Ba2CuAsO (P21/m); MACE-MPA-0 (machine-learned potential); heat of formation -1.44 eV per atom
Ti3Cu2 (No. 139); PET-OMat-S (machine-learned potential); heat of formation -0.09 eV per atom
InGaPSb (No. 156), Si incorporated on the P sublattice, 1/9 substitution; r²SCAN; lattice constant a 4.234 angstrom; lattice parameter c 7.034 angstrom; ⟨d⟩ from the doped site to its 4 NNs 2.512 angstrom; per-atom volume change ΔV/V0 0.316 %
Sr4SbP2 (No. 122), In incorporated on the Sb sublattice, 1/4 substitution; r²SCAN; density of states within about 0.4 eV of the Fermi energy 0.305 states/eV per atom
InGa4AlSb6(010) surface (No. 8), t_film = 19.6 Å; MS0 (remark: doubtful: it includes the strain energy of another functional's geometry); surface energy per unit area 0.50 J/m2
V2WMoSi8 (P2/m), Ti substituting for V (site 2 of 2), 1 in 4; BLYP; density of states within about 0.4 eV of the Fermi energy 0.327 states/eV per atom
IrCuAl2 (No. 225); r²SCAN; density of states within about 0.4 eV of the Fermi energy 0.360 states/eV per atom
NbW2MoS8 (P1), Ta substituting for W (site 1 of 2), 1 in 6; r2SCAN+rVV10; density of states within about 0.4 eV of the Fermi energy 0.310 states/eV per atom
Mg5Rh4Pd (P4/mmm); HSE; computed Eg 0.00 eV
SrPb2Te3 (P-3m1), (11-20) surface, 11.5 Å film; HSE; ionization energy 4.68 eV
BaMgO2(001) surface (No. 62), t_film = 6.0 Å; HSE; ionization energy 5.65 eV
Hf3WAl8 (No. 8); GGA-PBEsol; density of states within about 0.4 eV of the Fermi energy 0.477 states/eV per atom